DFT results

Q: What does PBEsol give for Pt₃RhCu₂Al₆ in I4mm (remark: doubtful: the cell and its end members may not have kept one structure)?
A: The formation energy referenced to the P4/mmm phases of Rh₂CuAl₃ and Pt₂CuAl₃ is 5.913 meV per atom.